Hf2Al3 (Fdd2): calculated and measured properties

### Density
| source | value | notes |
|---|---|---|
| DFT-PBEsol | 8.2 g/cm³ | calculated |
| r2SCAN+rVV10 | 8.15 g/cm³ | calculated |
| DFT (r2SCAN) | 8.1 g/cm³ | calculated |
| expt. | 8.036 g/cm³ | X-ray |